DFT results

Task: estimate the r2SCAN result for hexagonal Fe₃SnGe₂ (space group P6/mmm, hexagonal).
Answer: magnetic moment 0.00 μB/atom

Task: estimate the r2SCAN result for cubic Pd₇Sb (space group Fm3̄m, cubic).
Answer: bulk modulus 175 GPa

Q: What does r2SCAN give for CaTiTeO6 (space group P312)?
A: The gap slope with pressure is 15.6 meV/GPa, the calculated gap slope with log volume is -1.55 eV and the hydrostatic bulk modulus is 99.5 GPa.

Task: estimate the r2SCAN result for cubic Ra₂AmOsO₆ (space group Fm3̄m, cubic).
Answer: magnetic moment 0.30 μB/atom

Q: What does r²SCAN+rVV10 give for monoclinic NaLiIn₂I₄ (space group P2/m, monoclinic)?
A: The electron effective mass is 0.44 m_e.

Task: estimate the r2SCAN result for tetragonal PuCuPO (space group P4/nmm, tetragonal).
Answer: states at Fermi level with spin-orbit coupling 0.63 per eV per atom

Q: What does r²SCAN+rVV10 give for monoclinic ZnGe₂Br₆ (space group C2/c, monoclinic)?
A: The electron mass (along c) is 0.17 m_e, the electron mass (normal to the bc plane) is 8.9 m_e and the electron mass (along b) is 27 m_e.

Task: estimate the HSE06 result for monoclinic KCo₂F₆ (space group C2/m, monoclinic).
Answer: calculated least direct gap 0.55 eV

Task: estimate the r2SCAN result for rhombohedral Sr₂Pd₆AlAs (space group R3̄m, rhombohedral).
Answer: colour CIELAB (L*) 76, colour CIELAB (a*) -1, colour CIELAB (b*) 1 and colour CIELAB (C*) 2

Task: estimate the r2SCAN result for tetragonal CrPd₁₄Sn (space group P4/mmm, tetragonal).
Answer: shear modulus 47.2 GPa, Young's modulus 130 GPa, Poisson ratio 0.38, density 11.4 g/cm³, hydrostatic bulk modulus 176 GPa and universal anisotropy index 1.7

Q: What does r2SCAN give for rhombohedral SrAu₉In₂ (space group R3̄m, rhombohedral)?
A: The states at the Fermi level per eV per atom of its element (Sr 4d) is 0.23, the states at the Fermi level per eV per atom of its element (Au 5d) is 0.083, the states at the Fermi level per eV per atom of its element (In 5s) is 0.15 and the states at the Fermi level per eV per atom of its element (In 5p) is 0.55.

Q: What does r2SCAN give for triclinic CsHg (space group P1̄, triclinic)?
A: The states at Fermi level with spin-orbit coupling is 0.76 per eV per atom.

Task: estimate the r²SCAN+rVV10 result for Fr2NaDyBr6 (space group Fm-3m).
Answer: electron density of states mass 4.2 m_e, effective density of conduction states at 300 K 2.1e+20 per cm³, distance to the next conduction band 0.00 eV, hole mass 1.9 m_e, hole density of states mass 7.3 m_e and effective density of valence states at 300 K 5e+20 per cm³

Task: estimate the r²SCAN+U result for triclinic Mn₅(SO₄)(OH)₈ (space group P1̄, triclinic).
Answer: formation energy -1.57 eV/atom

Q: What does r²SCAN shifted to the HSE06 gap give for tetragonal Rb₂ReClF₅ (space group I4mm, tetragonal)?
A: The refractive index at 589 nm (across c) is 1.54 and the refractive index at 589 nm (along c) is 1.61.

Task: estimate the r2SCAN result for orthorhombic Au₅In₃ (space group Cmmm, orthorhombic).
Answer: interband ε2 (0.5 eV) 125, interband ε2 (0.75 eV) 51, interband ε2 (1 eV) 31, interband ε2 (1.25 eV) 24, interband ε2 (1.5 eV) 21 and interband ε2 (2 eV) 14